DFT-PBE gives orthorhombic LiInS2 a lowest optical phonon at the zone centre (negative if imaginary) of 55.58 cm⁻¹.
PET-OMat-S (machine-learned potential) gives InBiCr2O6 (R3) a lowest optical phonon at the zone centre (negative if imaginary) of 113.6 cm⁻¹.
PET-OMat-S (machine-learned potential) predicts that A-type Lu2O3 (P-3m1, trigonal) (+1.5% biaxial (0001) strain at constant perpendicular cell length) has a lowest optical phonon at the zone centre (negative if imaginary) of 97.83 cm⁻¹.
SevenNet-0 (machine-learned potential) predicts that ordered Ge0.5Sn2.5N4 (Pm, monoclinic) has a lowest optical phonon at the zone centre (negative if imaginary) of 55.25 cm⁻¹.
DFT-PBE gives Cu2Al3 (P-3m1, trigonal) (+1.6% biaxial (0001) strain at constant perpendicular cell length) a lowest optical phonon at the zone centre (negative if imaginary) of 102.0 cm⁻¹.
SevenNet-l3i5 (machine-learned potential) predicts that Hf2ZrSnO8 (Pm, monoclinic) has a lowest optical phonon at the zone centre (negative if imaginary) of 59.97 cm⁻¹.
MACE-MPA-0 (machine-learned potential) gives ordered W0.5Mo0.5 (Cmmm, orthorhombic) (+1% uniaxial strain parallel to [001]) a lowest optical phonon at the zone centre (negative if imaginary) of 150.3 cm⁻¹.
PET-OMAD-S (machine-learned potential) predicts that PbZn2SSe2 (P-3m1, trigonal) has a lowest optical phonon at the zone centre (negative if imaginary) of -102.0 cm⁻¹.